Computed values

[r2SCAN meta-GGA] SmRh3C in Pm-3m: ΔEf = -0.50 eV atom⁻¹
[r2SCAN meta-GGA] monoclinic potassium hydrogen disulfate in P21/c: ΔEf = -1.51 eV atom⁻¹
[r²SCAN+rVV10] monoclinic Th2CBr3 in C2/m: ΔEf = -1.53 eV atom⁻¹
[r2SCAN meta-GGA] SrCu2As2 in I4/mmm: ΔEf = -0.60 eV atom⁻¹
[r²SCAN+rVV10] triclinic Hg3Bi4Sb2 in P-1: ΔEf = 0.05 eV atom⁻¹
[r2SCAN meta-GGA] orthorhombic ordered HgTe0.25S0.75 in Pmn21: ΔEf = -0.19 eV atom⁻¹
[r2SCAN meta-GGA] rhombohedral Ba24SnNb15O64 in R3m: ΔEf = -3.09 eV atom⁻¹
[r2SCAN meta-GGA] orthorhombic Sc2IrCd in Pmmm: ΔEf = -0.73 eV atom⁻¹
[r2SCAN meta-GGA] Ba8V7O22 in R-3m: ΔEf = -3.04 eV atom⁻¹
[r2SCAN meta-GGA] hexagonal Ti24Al8C16O in P-6m2, without spin polarization: ΔEf = -0.94 eV atom⁻¹
[r²SCANh] tetragonal Ag16GaB15Se32 in I-4: ΔEf = -0.18 eV atom⁻¹
[r2SCAN meta-GGA] tetragonal Fe3Ir2 in I4/mmm: ΔEf = -0.16 eV atom⁻¹
[r2SCAN meta-GGA] triclinic La8Si8CO28 in P1, without spin polarization: ΔEf = -3.31 eV atom⁻¹
[r2SCAN meta-GGA] cubic NaCa4B3N6 in Im-3m: ΔEf = -1.28 eV atom⁻¹
[DFT (PBEsol)] BaAl3Si in I4mm: ΔEf = -0.28 eV atom⁻¹
[r2SCAN meta-GGA] orthorhombic ordered Sc0.5Al0.5N in Pmc21: ΔEf = -1.71 eV atom⁻¹
[HSE06 hybrid DFT] Li4Mn(BO3)2 in Pnnm: ΔEf = -2.31 eV atom⁻¹
[r2SCAN meta-GGA] spinel CdRh2O4: ΔEf = -1.05 eV atom⁻¹
[DFT-LDA] tetragonal ScNi4P2 in P42/mnm: ΔEf = -0.94 eV atom⁻¹
[r²SCAN+rVV10] tetragonal CaZrV2O8 in I-4m2: ΔEf = -3.10 eV atom⁻¹
[r²SCAN+rVV10] orthorhombic YRe2SiC in Cmcm: ΔEf = -0.54 eV atom⁻¹
[r2SCAN meta-GGA] orthorhombic Mg4TeSe2S in Pmn21: ΔEf = -1.40 eV atom⁻¹
[r²SCAN+rVV10] orthorhombic ThNi3B in Imma: ΔEf = -0.49 eV atom⁻¹
[r²SCAN+rVV10] pyrochlore cadmium pyroniobate: ΔEf = -2.39 eV atom⁻¹